The (110) surface of La3AlC [Pm-3m] (ending in half a plane of La over LaAlC) was studied in DFT-r2SCAN, where its outward shift δz of outer La atoms with respect to mid-slab equals -0.52 Å.

the (100) Co1 Fe2 Ga1 surface [F-43m] (top layer a half-occupied layer of FeGa, then FeCo) was studied in DFT-r2SCAN, where its outward shift δz of outer Fe atoms with respect to mid-slab equals -0.16 Å and its outward shift δz of outer Ga atoms with respect to mid-slab equals -0.14 Å.

Within DFT-r2SCAN, the (10-10) Ba3 Ir2 Ni1 O9 surface [P6_3/mmc] (top layer a half-occupied layer of Ba2Ni2, then O) is found to have an outward shift δz of outer Ba atoms with respect to mid-slab of -0.13 Å and an outward shift δz of outer Ni atoms with respect to mid-slab of -0.69 Å.

the (001) Ca5 N6 Si2 surface [C2/m] (top layer a half-occupied layer of Ca, then Si) was studied in DFT-r2SCAN (remark: The ionisation energy lies outside the usual range, so it may be wrong), where its outward shift δz of outer Ca atoms with respect to mid-slab equals -0.21 Å.

The (110) surface of Mg3GeN [Pm-3m] (ending in half a plane of Mg over MgGeN) was studied in DFT-r2SCAN, where its outward shift δz of outer Mg atoms with respect to mid-slab equals -0.44 Å.

the (011) Sn2 Ta1 surface [Fddd] (top layer Sn, then Ta) was studied in DFT-r2SCAN, where its outward shift δz of outer Sn atoms with respect to mid-slab equals 0.08 Å.

the (001) Fe6 Ge1 Si1 surface [P4/mmm] (top layer a half-occupied layer of FeGe, then 2 Fe) was studied in DFT-r2SCAN, where its outward shift δz of outer Fe atoms with respect to mid-slab equals -0.14 Å and its outward shift δz of outer Ge atoms with respect to mid-slab equals -0.01 Å.

Within DFT-r2SCAN, the (0001) Ge1 Nb3 S6 surface [P6_3/mcm] (top layer a half-occupied layer of Ge, then 3 S) is found to have an outward shift δz of outer Ge atoms with respect to mid-slab of -0.45 Å.

the (0001) Ag2 Ba1 Ca1 Sb2 surface [P-3m1] (top layer a half-occupied layer of Ca, then Ag) was studied in r2SCAN+rVV10, where its outward shift δz of outer Ca atoms with respect to mid-slab equals -0.43 Å.

the (3-2-12) Al1 B6 Ba7 O18 surface [R-3] (top layer 2 O (out of 3 O), then O (out of 3 O) and B) was studied in DFT-r2SCAN, where its outward shift δz of outer O atoms with respect to mid-slab equals -0.33 Å.

Within DFT-r2SCAN, the (0001) Mg2 Ni9 Y1 surface [R-3m] (top layer a half-occupied layer of Ni, then Mg) is found to have an outward shift δz of outer Ni atoms with respect to mid-slab of -0.09 Å.

Within DFT-r2SCAN, the (111) NaCl-type RhH surface (top layer a half-occupied layer of H, then Rh) is found to have an outward shift δz of outer H atoms with respect to mid-slab of -0.32 Å.

Within DFT-r2SCAN, the (10-14) surface of LiHF2 [R-3m] (ending in F over LiH) is found to have an outward shift δz of outer F atoms with respect to mid-slab of -0.13 Å.

Within r2SCAN+U, the (001) K2Ni(SO4)2·6H2O surface [P2_1/c] (top layer H, then a half-occupied layer of H, OH, 2 O, KH and SO2H) is found to have an outward shift δz of outer H atoms with respect to mid-slab of 0.01 Å.

The (110) surface of Sr2CaSn5 [Cmcm] (ending in Sn over Sn and 2 Sr) was studied in DFT-r2SCAN, where its outward shift δz of outer Sn atoms with respect to mid-slab equals 0.17 Å.

Within DFT-r2SCAN, the (010) columbite-type MgV2O6 surface (top layer 2 O, then 2 O, 2 O and MgV2) is found to have an outward shift δz of outer O atoms with respect to mid-slab of 0.69 Å.